Computed values

Mg2 Rh2 Si1(100) surface (P4/mbm), film thickness 12.1 Å by r²SCAN -> γ_surf 1.95 J/m²
Be2 Li1 Na1 P2 (P-3m1), Ga-on-Be substitution, substitution level 1/8 by HSE06 -> calculated maximum bandgap in the neighbourhood of the Fermi energy 1.817 eV, calculated E_gap (HOMO-LUMO) 0.000 eV
As8 Au4 Ba3 Sr3 Zn4 (C2/m) by PBEsol -> crystallographic density Dx 7.177 g/cc, avg. NN distance rNN 2.736 Å, a-axis length 32.88 Å, unit-cell parameter b 4.405 Å, c lattice constant 7.632 Å, β (conventional cell) 103.4 deg
Al1 N4 Sc1 Y2 (C2/m), Ti-on-Y substitution, substitution level 1/8 by SevenNet-0 (machine-learned potential) -> ΔE_sub -0.01 eV
Al4 Cu2 Nb3 (C2/m) by r²SCAN -> mean density of states in a window of roughly ±0.4 eV centred on EF 0.530 states/eV per atom
Y3PtAl3Si2 (P-62m), (10-10) surface, 17.8 Å film by HSE12 -> calculated bandgap energy 0.00 eV
Al3 Hf1 Ni1 Rh2 Zr2(010) surface (Amm2), film thickness 6.1 Å by HSE06 (remark: doubtful) -> mean density of states in a window of roughly ±0.2 eV centred on EF 0.734 states/eV per atom
Mo1 S8 Ti2 W1 (Pmm2), neutral S vacancy defect (next to 2 Mo and 1 Ti), supercell of 24 atoms by rVV10 -> mean density of states in a window of roughly ±0.4 eV centred on EF 0.504 states/eV per atom
Fe2 Ga1 Ni1(100) surface (I4/mmm), film thickness 3.5 Å by LDA+SOC -> calculated bandgap energy 0.00 eV
Au6 Ba2 Mg1 Si1(11-20) surface (R-3m), film thickness 10.1 Å by r²SCAN -> avg. NN distance rNN 2.675 Å, height difference between the highest and lowest nuclei in the film 9.479 Å, min. internuclear distance 2.406 Å
Li2 Mn1 O6 Te1(100) surface (C2), film thickness 7.1 Å by r²SCAN -> net magnetization 0.30 μ_B/atom
Cu1 In4 Pd5(110) surface (P4/mmm), film thickness 9.1 Å by r²SCAN (remark: doubtful) -> mean density of states in a window of roughly ±0.2 eV centred on EF 0.441 states/eV per atom
2H-tantalum disulphide, Sn-on-S substitution, substitution level 1/16 by HISS (remark: doubtful: the average over energy may be far from the value at the Fermi level itself, and can even change the other way) -> mean density of states in a window of roughly ±0.4 eV centred on EF 0.319 states/eV per atom
ZrNiZn3 (P21/m) by r²SCAN+rVV10 -> formation energy per atom -0.27 eV per atom
Ge3 Sr1 (I4/mmm) by PBEsol -> mean density of states in a window of roughly ±0.4 eV centred on EF 0.405 states/eV per atom
Ag3La2GaO6 (C2/m) by r²SCAN (remark: doubtful: the cell and its end members may not have kept one structure) -> mixing energy relative to AgGaO2 and AgLaO2 in the R-3m structure 98.83 meV atom⁻¹